DFT results

trigonal YGaN2 (P3m1); GGA-PBEsol; εs: 13.2
monoclinic SrCa5Pt3Li3 (Cm), P = 1 GPa; HSE06 hybrid DFT; volume: 27.7 Å³ per atom
monoclinic Cs2SrSnGeTe4 (Cm); mBJ; hole eff. mass (directional harmonic avg.): 0.608 m_e
monoclinic Sc3Au2Zn2In2 (Cm), with the lattice vectors of Sc3Au2Al2Zn2; GGA-PBEsol; calculated electronic band gap: 0.00 eV
tetragonal RuCoCuAl (P4mm); HSE12s (remark: doubtful: the run may have ended in a false, metastable or unconverged electronic or spin state); net magnetization: 0.68 μ_B/atom
rhombohedral Pd2Fe3Ni2 (R3m); SevenNet-0 (machine-learned potential); enthalpy of formation: 0.06 eV per atom
orthorhombic Y2LuZn6Al6 (Fmmm); HSE06 hybrid DFT; density of electronic states g(E) within roughly 0.4 eV on either side of the Fermi level: 0.215 states/eV per atom; GH: 59.42 GPa; aggregate Young's modulus Y (VRH): 144.2 GPa; Poisson's ratio (Hill): 0.213; polycrystalline longitudinal sound velocity: 5.458 km s⁻¹; transverse elastic wave velocity in the polycrystal: 3.295 km s⁻¹
trigonal Te (P3_121), +2.4% uniaxial deformation along [0001], cell otherwise fixed; HSE06 hybrid DFT; calculated minimum direct energy gap: 0.855 eV; E(ε) − E(0): 3.687 meV/atom; uniaxial normal stress (compression negative): 1.421 GPa [measured: unstrained Te (P3121): band gap = 0.34 eV (300 K)]
orthorhombic Co2NiPtAl4 (Pmm2); HSE06 hybrid DFT (remark: doubtful); GH: 91.79 GPa; aggregate Young's modulus Y (VRH): 232.5 GPa; Poisson's ratio (Hill): 0.267; polycrystalline longitudinal sound velocity: 6.019 km s⁻¹; transverse elastic wave velocity in the polycrystal: 3.396 km s⁻¹; Debye temperature ΘD from the average sound velocity: 484.5 K
rhombohedral Pb4SSe2Te (R3m); HSE06 hybrid DFT; calculated minimum direct energy gap: 0.912 eV
orthorhombic Rh3Co4Ag (Pmm2); SevenNet-0 (machine-learned potential); lowest optical phonon frequency at Γ (imaginary shown as negative): 34.88 cm⁻¹
inverse Heusler Fe2CoGe, [001] axis strained uniaxially by -1%; GGA-PBEsol; calculated electronic band gap: 0.00 eV